First-principles data

- Ti2SiGeO8 in Pmma, No. 51: HSE06 calculated bandgap 2.84 eV
- VMnCoNi in Pmmm: LDA (remark: without LO-TO splitting) highest Γ-point phonon frequency 306 cm-1
- O in P42/mnm, No. 136: r²SCAN+D3(BJ)+SOC calculated bandgap 2.15 eV
- NiPd4Co5 in P3m1, No. 156: PBEsol max. atomic spin moment m_s 1.912 μB
- ZrHf3O8 in P-4m2, No. 115, (001) biaxial strain, ε_∥ = -3%, ε_⊥ = 0: PBEsol hole eff. mass (directional harmonic avg.) 1.033 mₑ, energy relative to the unstrained structure 42.71 meV atom⁻¹, ⟨σ_∥⟩ (tension positive) -21.80 GPa
- Zn3HgSTe3 in R3m, No. 160: PET-MAD-S 1.6 (machine-learned potential) lowest zone-center optical phonon frequency (negative if imaginary) 23.01 cm-1
- HoNaO2 in R-3m, No. 166: r²SCAN0 max. atomic spin moment m_s 3.937 μB
- Al5P2AsSb2 in R3m, No. 160, ordered, space group R3m, 43% unlike pairs: PET-MAD-S 1.6 (machine-learned potential) volume 24.4 Å³ per atom
- MgIn2S4 in R-3m: r²SCAN+D3(BJ) compression modulus 39 GPa
- NO2 in P-1, No. 2, at 3 gigapascals: LDA hole eff. mass (directional harmonic avg.) 1.122 mₑ
- Ag2SrS2 in C2/c, No. 15: PBEsol (remark: doubtful: it relaxed to a cell whose proportions differ from the given one's by over 8%) calculated minimum direct band gap 0.917 eV
- In5CoY in P4/mmm, No. 123, under uniaxial strain of +0.8% in the [001] direction: LDA calculated bandgap 0.00 eV
- W5AlTa4 in P4/mmm, No. 123: r²SCAN+SOC DOS near E_F (about ±0.2 eV) 0.659 states/eV per atom
- SrSnTi2O6 in R3, on the lattice of SrSnHf2O6: HSE06 calculated minimum direct band gap 2.924 eV, hole eff. mass (directional harmonic avg.) 1.184 mₑ
- LiHg2GaTe4 in I-4: MACE-MPA-0 (machine-learned potential) lowest zone-center optical phonon frequency (negative if imaginary) 28.20 cm-1
- Nb in Pm-3n, No. 223: WC DOS near E_F (about ±0.2 eV) 1.504 states/eV per atom
- CH8N4O4Te in P-1, No. 2, -1% isotropic strain within the (100) plane: HSE06+D3(BJ) calculated minimum direct band gap 4.582 eV, hole eff. mass (directional harmonic avg.) 2.487 mₑ
- FeMn3Sc2 in P63/mmc, No. 194: WC total magnetic moment per atom 0.23 Bohr magnetons per atom
- N in P21, at 4 GPa: r²SCAN+D3(BJ) cell parameter a 3.110 Å, b lattice parameter 5.950 Å, unit cell dimension c 3.437 Å, density 1.637 g/cm^3; vs measured: N (solid) at ambient pressure: density = 1.03 g/cm³ (solidified gas)
- Ta6Al7 in R-3m: PET-OMat-S (machine-learned potential) (remark: without LO-TO splitting) highest Γ-point phonon frequency 509 cm-1
- Nb2Se in C2/m, No. 12: GFN1-xTB (tight binding) DOS near E_F (about ±0.4 eV) 1.571 states/eV per atom
- Ruddlesden–Popper Ta2SrK2O7: vdW-DF-cx calculated minimum direct band gap 2.546 eV
- Co5V4Sb5 in I-4, No. 82, (100) biaxial strain, ε_∥ = +2%, ε_⊥ = 0: HSE06 (remark: doubtful: the step to a band edge, which was taken from another method's bands, may not hold here) calculated minimum direct band gap 1.609 eV
- Au4Zr in I4/m, No. 87, +2% isotropic strain within the (001) plane: r2SCAN out-of-plane strain normal to (001) -3.167 %
- Ba3CaHf2S8 in P-3m1: evGW0@r²SCAN calculated minimum direct band gap 4.021 eV
- SnFe2 in P-3m1, No. 164, ferromagnetic configuration: PBEsol formation energy 0.12 eV atom⁻¹
- NiPtAl2 in P4/mmm: PBEsol DOS near E_F (about ±0.2 eV) 0.415 states/eV per atom, mean carrier speed at the Fermi energy 6.587 10⁵ m/s
- ZnBe4Se5 in I-4m2, No. 119: PET-OMat-S+D3(BJ) (machine-learned potential) volume 17.8 Å³ per atom
- MgLa2CoO6 in R-3, +1.6% uniaxial strain along [0001]: SOGGA11 total magnetic moment per atom 0.10 Bohr magnetons per atom
- Pt5W in P4/mmm, No. 123: r2SCAN (remark: doubtful: the average over energy may be far from the value at the Fermi level itself, and can even change the other way) DOS near E_F (about ±0.2 eV) 1.149 states/eV per atom
- C52H32N6 in P-1, at 0.5 GPa: optPBE-vdW calculated bandgap 1.39 eV
- ZnCd3TeSe3 in R3m: MACE-MPA-0 (machine-learned potential) formation energy -0.59 eV atom⁻¹